DFT results

Calculations on hafnium mononitride (HfN) [F-43m] (biaxially strained by -1.2% in the (001) plane) with GGA-PBE yield a density of states within about 0.2 eV of the Fermi level of 0.320 states/eV per atom, a mean Fermi velocity of 7.416 10⁵ m/s, an energy relative to the unstrained cell of 4.088 meV/atom and a mean in-plane stress, positive in tension of -3.757 GPa. With r²SCAN, we obtain for PbRuO3 [Pm-3m] a density of states within about 0.2 eV of the Fermi level of 0.273 states/eV per atom, a spin polarisation near the Fermi level of -53.68 % and a largest spin moment on one atom of 1.579 μB. With GGA-PBE, we obtain for TiWN2 [R-3m] a density of states within about 0.2 eV of the Fermi level of 0.535 states/eV per atom and a mean Fermi velocity of 6.000 10⁵ m/s. With TPSS, we obtain for ordered Hf0.25Ti0.75N [Cmmm] (+3% biaxial strain parallel to (100), zero out-of-plane strain) a density of states within about 0.2 eV of the Fermi level of 0.448 states/eV per atom. With optB88-vdW, we obtain for Ru3SiGe4 [P3m1] a density of states within about 0.2 eV of the Fermi level of 0.729 states/eV per atom. Calculations on RhP4 [Immm] (on the lattice of CoP4) with PBE+D3(BJ) yield a density of states within about 0.2 eV of the Fermi level of 0.305 states/eV per atom. Calculations on IrPd2NiGe2 [P-4m2] with r²SCAN yield a density of states within about 0.2 eV of the Fermi level of 0.336 states/eV per atom. Calculations on PdNiGeSi [Pmn21] (biaxially strained by -1% in the (100) plane) with revPBE yield a density of states within about 0.2 eV of the Fermi level of 0.333 states/eV per atom, an energy relative to the unstrained cell of 0.956 meV/atom and a mean in-plane stress, positive in tension of -0.838 GPa. Calculations on TiNbC2 [R-3m] with r²SCAN yield a density of states within about 0.2 eV of the Fermi level of 0.305 states/eV per atom and a mean Fermi velocity of 6.452 10⁵ m/s. With GGA-PBEsol, we obtain for SnHgSeTe [Pm] (remark: doubtful) a density of states within about 0.2 eV of the Fermi level of 0.398 states/eV per atom and a mean Fermi velocity of 6.235 10⁵ m/s. With revPBE, we obtain for Ni3Sb [P63/mmc] a density of states within about 0.2 eV of the Fermi level of 0.776 states/eV per atom. Calculations on ZrGa2-type TiAl2 with GGA-PBE yield a density of states within about 0.2 eV of the Fermi level of 0.440 states/eV per atom.